- SnHg2S [P21/m, No. 11]: r2SCAN+rVV10 nearest neighbours (Sn–S) 2.61 Å, nearest neighbours (Hg–Hg) 2.98 Å
- Ti8CN2 [C2/m]: DFT (r2SCAN) states at the Fermi level per eV per atom of its element (Ti 3d) 0.50, states at the Fermi level per eV per atom of its element (C 2p) 0.042, states at the Fermi level per eV per atom of its element (N 2p) 0.027
- LaCuIn2 [I4/mmm]: DFT (r2SCAN) permittivity at 633 nm (ε1) -13, permittivity at 633 nm (ε2) 18
- ThTlCsBr6 [P-31c, No. 163]: r2SCAN+rVV10 electrons per atom (filled shells, Th 5f) 0.6, band centre from the valence band top (filled shells, Th 5f) -0.93 eV, electrons per atom (filled shells, Br 4p) 5.4, band centre from the valence band top (filled shells, Br 4p) -1.26 eV